{"compound": "gaseous RuCl2(CO)3", "system": "name: tricarbonyldichlororuthenium", "method": "ωB97X-D3(BJ)", "Ru–Cl distance (center to ligand) [Å]": 2.312, "shortest centre–ligand Ru–C bond distance [Å]": 1.828, "maximum centre-to-ligand Ru–C distance [Å]": 1.927, "θ_min(C–Ru–C) [degrees]": 90, "widest C–Ru–C angle [degrees]": 97, "smallest carbon–ruthenium–chlorine angle [degrees]": 86}
{"compound": "SiGe (F-43m) with In replacing 1.56% of the Si atoms (3.7×10²⁰ cm⁻³)", "system": "neutral dopants arranged periodically in an ordered alloy, fixed undoped r2SCAN cell, without spin-orbit interaction", "method": "r2SCAN", "remark": "not checked against measurements", "carrier group velocity at the Fermi surface divided by that of the pristine host band, corrected for the array's zone folding": 0.93, "spectral weight of the unfolded band at the Fermi surface [%]": 81, "In contribution to the band at the Fermi level [%]": 5.2, "percentage contribution of the replaced atom to the undoped band at the Fermi level [%]": 0.6}
{"compound": "the aqueous conversion of [FeCl3(H2O)2]⁻ (trigonal bipyramidal, quintet) to [FeCl3(H2O)3]⁻ (octahedral, quintet)", "system": "balanced by liquid water", "method": "LC-ωPBE-D3(BJ)/SMD//B3LYP-D4 with no outer waters", "remark": "not checked against measurements", "standard Gibbs energy change at 25 °C [kJ mol⁻¹]": 25.6}
{"compound": "silicon dangling bond with two N neighbors and one O neighbor, near the interface between Si(001) and Si2N2O", "system": "3.5 Å into the amorphous Si2N2O from interface 1, total charge +1, reaction: among the atoms of Si-H + H on an anion, a step that breaks O-H and forms H-H", "method": "HISS", "remark": "one path at one site in one model; the H2 is bound to the site; the end is hardly a minimum; not checked against measurements", "reaction energy, ΔE [eV]": 0.75}
{"compound": "amorphous Ga2O3", "system": "O atom (bonded to 3 Ga; 3.43 Å from the defect) at an O vacancy (charge +2; the missing O was bonded to 3 Ga; nearest metals Ga at 2.4 Å, Ga at 2.4 Å, Ga at 3.0 Å, Ga at 3.2 Å and Ga at 3.5 Å)", "method": "r2SCAN", "remark": "not checked against measurements; a learned potential made the glass; includes a lasting rearrangement of the glass; without the cell's charged background, about 0.2 eV higher per unit of positive charge; with the core hole its sign may differ", "initial-state ΔBE(O 1s) vs. the O mean in the defect-free film [eV]": -0.47, "initial-state ΔBE(O 1s) vs. the same atom without the defect [eV]": -0.18}
{"compound": "amorphous In2O3", "system": "O atom (of those within 4 Å) whose 1s level changes most at an O vacancy (charge +2)", "method": "r2SCAN with a full core hole", "remark": "such values missed their lab check; a learned potential made the glass; some sites aren't minima in HSE06; some sites include a lasting rearrangement of the glass", "⟨E_onset⟩ of the O K edge (mean of 16 sites, σ_abs = 0.25 Mb, broadening 1 eV, aligned to exp. ZnO peak) [eV]": 531.22, "photon energy at which the O K-edge absorption cross-section rises to 0.25 Mb (lowest of 16 sites, 1 eV broadening, calibrated on the experimental ZnO peak) [eV]": 530.61, "photon energy at which the O K-edge absorption cross-section rises to 0.25 Mb (highest of 16 sites, 1 eV broadening, calibrated on the experimental ZnO peak) [eV]": 532.05, "1σ spread in the O K-edge onset energy across 16 sites [eV]": 0.37, "site-averaged O K-edge XANES onset energy (9 sites with 3 In nearest neighbors, 0.25 Mb cross-section criterion, 1 eV broadening, energy scale aligned with the measured ZnO peak) [eV]": 531.08, "site-averaged O K-edge XANES onset energy (7 sites with 4 In nearest neighbors, 0.25 Mb cross-section criterion, 1 eV broadening, energy scale aligned with the measured ZnO peak) [eV]": 531.41}
{"compound": "wurtzite CoO(0001) with 5.7 bridging OH per nm² (a model of cobalt's native oxide)", "system": "reaction C6H6N* + H2 → aniline + H* at a full inhibitor layer of aniline (bound by aniline + OH* → C6H6N* + H2O; 3.6 per nm²), 1.40 nm² cell", "method": "rev-vdW-DF2//r2SCAN+rVV10", "remark": "r2SCAN+rVV10 missed its lab check on layers' densities and losses; includes a rearrangement of the surface; the reference surface relaxed to a lower form; the surface rearranged as it relaxed; this method nearly closes the oxide's gap", "E_a from the adsorbed state [eV]": 0.57}
{"compound": "solid Zn(tmeda)(OAc)2", "system": "molecular crystal, space group C2/c, 2 formula units per primitive cell", "method": "r2SCAN-D4//rev-vdW-DF2", "remark": "the same calculation in rev-vdW-DF2 missed its lab check on differences between like compounds; the molecule's bonding changes as it leaves the crystal", "ΔE_sub (static, no vibrations) [kJ mol⁻¹]": 127.2, "sublimation enthalpy at 298 K from the static energy with a −2RT correction [kJ mol⁻¹]": 122.3, "static sublimation energy (D4 dispersion term only) [kJ mol⁻¹]": 63.9}
{"compound": "HfCo2Si2", "space_group": "I4/mmm", "system": "averaged over orientations, single crystal with fully diffuse surfaces", "method": "RPBE + a Boltzmann size-effect model", "remark": "not checked against measurements; its bulk resistivity comes from a calculation that missed its lab check", "line resistivity at 295 K (5 nm CD, aspect ratio 1) [μΩ cm]": 45.9, "line resistivity at 295 K (10 nm CD, aspect ratio 1) [μΩ cm]": 31.2, "line resistivity at 295 K (20 nm CD, aspect ratio 1) [μΩ cm]": 23.7, "line resistivity at 295 K (50 nm CD, aspect ratio 1) [μΩ cm]": 19.3}
{"compound": "baddeleyite-type HfO2", "system": "O monovacancy adjacent to a Ti atom occupying a Hf lattice site (V_O–Ti_Hf), charge -2, spin 1, on the O site with 4 Hf at a mean 2.20 Å, about C1 symmetry, nucleus: Ti with 6 O at 2.13 to 2.29 Å, part of the defect and with the most spin", "method": "r2SCAN on HSE06 geometries", "N↑ − N↓ in the atom's Voronoi cell [electrons]": 1.514}
{"compound": "Y-doped Pca21 HfO2 (Y_Hf + V_O pair at a head-to-tail 90° DW, wall plane (011))", "system": "a twin that exchanges b and c, by the operation (a,c,b), charge +1, defect at (0, 0, 0) and (0.25, -0.25, -0.25) of the non-polar parent's cell, 3-fold O site, one defect per 74 Å² of wall, wall moving with oxygen staying in its cation tetrahedron", "method": "r2SCAN on r2SCAN+rVV10 geometries", "remark": "not checked against measurements", "DW migration barrier, defect-free, same wall area [eV]": 0.064}
{"compound": "hydrogen-terminated Si0.5Ge0.5(100) (2×1 reconstruction, one hydrogen atom at each end of every dimer)", "system": "band of the skeletal bend at Mo bonded to Cl, two O and Si (mixed with the Mo-Cl stretch of Cl bonded to Mo; one mode per cell) at the reacting site after the step Si-H* + MoO2Cl2 → Si-MoO2Cl* + HCl, cell covering 1.2 square nanometres", "method": "PBEsol", "remark": "not checked against measurements; one random arrangement of the alloy; the product may have lower forms; rough, from few k-points", "I_IR per cell (in-plane, x + y) [km/mol]": 11}
{"compound": "the reaction cyclo[CH(SiCl3)CHCHCHCH]* → cyclo[CH(SiCl2)CHCHCHCH]* + Cl* on Co/Si-terminated CoSi(100)", "method": "RPBE//rev-vdW-DF2", "remark": "DFT didn't follow the whole path", "forward activation barrier from the adsorbed reactant [eV]": 1.01, "apparent activation energy relative to the gas-phase reactant [eV]": 0.98}
{"compound": "amorphous In-Ga oxide (In:Ga = 3:1)", "system": "Ga atom (bonded to 5 O; to 4 O without the defect; 3.01 Å from the defect) at interstitial H (charge -1; as a hydroxyl; nearest metals Ga at 2.5 Å, In at 2.6 Å, In at 2.9 Å, Ga at 3.0 Å and In at 3.1 Å)", "method": "HSE06 on r2SCAN geometries", "remark": "such values missed their lab check; a learned potential made the glass; metals trap two of the electrons, and in HSE06 such forms are almost never as stable as charge +1", "⁷¹Ga quadrupolar coupling constant C_Q [MHz]": 10.1}
{"compound": "AlN(10-10) + 2.2 F/nm² (adsorbed on the bare surface)", "system": "reaction 1/2 F2(g) → F(surface), simulation cell with a 0.93 nm² cross-section parallel to the surface", "method": "rev-vdW-DF2//r2SCAN+rVV10", "remark": "not checked against measurements", "cumulative average reaction energy up to this coverage, starting from zero [eV]": -3.70}
{"compound": "Nb–Pt pair (neutral atoms, isolated)", "system": "head-on impact, CM-frame energies, lowest electronic state obtained", "method": "scalar-relativistic PBE0", "remark": "not checked against measurements", "distance of closest approach r_0 at E = 300 eV [Å]": 0.956, "distance of closest approach r_0 at E = 1000 eV [Å]": 0.724, "distance of closest approach r_0 at E = 3000 eV [Å]": 0.530}
{"compound": "BN", "space_group": "F-43m", "system": "C on N's site next to O on N's site, charge 0, atom: B with 1 C at 1.52 Å, 2 N at 1.54 Å and 1 O at 1.74 Å, 1.5 Å from the defect", "method": "HSE06 ΔSCF on r2SCAN geometries", "remark": "such values missed their lab check, which had only other elements", "change in boron 1s binding energy from its perfect-crystal value [eV]": -0.37}
{"compound": "He–Cs pair (neutral atoms, isolated)", "system": "lowest of the calculated electronic states", "method": "scalar-relativistic r2SCAN", "splitting between the two lowest-energy electron configurations found (R = 0.1 Å) [eV]": 0.04, "splitting between the two lowest-energy electron configurations found (R = 0.125 Å) [eV]": 0.23, "splitting between the two lowest-energy electron configurations found (R = 0.6 Å) [eV]": 1}
{"compound": "gas-phase fragmentation of the TaF(OH)⁻ anion to Ta(OH)⁻ and atomic fluorine", "method": "ωB97M-V//ωB97X-D3(BJ)", "remark": "not checked against measurements; a ground state's spin is unsure", "fragmentation energy at 0 K [eV]": 7.24}
{"compound": "reduced-density amorphous InGaZnO4 (ρ = 5.24 g cm⁻³)", "system": "O atom (bonded to 2 Ga and 1 Zn at 1.88 to 2.00 Å), melt-quench model no. 3, without defects", "method": "LAK on r2SCAN geometries", "remark": "such values missed their lab check; a learned potential made the glass", "¹⁷O quadrupolar coupling constant C_Q [MHz]": 5.08}
{"compound": "rutile TiO2 supercell (16 formula units) with 1 Te substituting for Ti", "system": "stress-free, space group Fmm2, the ideal rutile cell's axes a ≤ b, single domain at 0 K and fixed strain", "method": "r2SCAN+rVV10 with PBEsol's Born charges and ε∞", "remark": "this method missed its lab check; a very soft mode makes the permittivity uncertain along one axis; functionals disagree on how polar it is; the cell is polar, so this may be a frozen ferroelectric's response; its symmetry isn't settled; undoped rutile TiO2 comes out much too soft", "lower bound on the mean static permittivity": 590, "lower bound on the static permittivity along a": 430, "lower bound on the static permittivity along b": 430, "c-axis static κ": 1370}
{"compound": "a shorted capacitor of wurtzite Al0.67Sc0.33N (0001) between Mo(110) electrodes", "system": "8 cation planes thick, ordered alloy with zigzag chains of the rarer cation, bcc Mo strained to fit the film, abrupt single-domain model, with 2/3 N added for each outermost cation at its top interface", "method": "RPBE on r2SCAN+rVV10 geometries", "remark": "not checked against measurements; an electrode reconstructed; such voltages were far off in lab checks, mostly with the wrong sign", "V_built-in (top-electrode minus bottom-electrode electron barrier, zero electric displacement) [V]": 0.46}
{"compound": "TiN(111) with a complete NH monolayer at the would-be N positions", "system": "N atom (in C6H18HfN3; bonded to 2 C and Hf; accepting an H bond from N; one of 3 alike) of the adsorbed product of the step N-H* + Hf(NMe2)4 → N-Hf(NMe2)3* + HNMe2, areal coverage of 1.08 per square nanometer", "method": "PBEsol ΔSCF on r2SCAN+rVV10 geometries", "remark": "not checked against measurements; an idealized termination; the product may have lower forms; the hole is probably overscreened in this small cell", "N 1s core-level shift (CLS) referenced to N with 2 C and one Hf as neighbors in the free Hf(NMe2)4 molecule, with the adsorbate-free substrate's work function added [eV]": -2.49}
{"compound": "gaseous MoOBr", "system": "name: bromooxomolybdenum", "method": "B2GP-PLYP-D3(BJ)//ωB97X-D3(BJ)", "remark": "the doublet is spin-contaminated, so the true gap may differ much", "electronic energy of the S = 1/2 state relative to the S = 3/2 state [eV]": 0.44}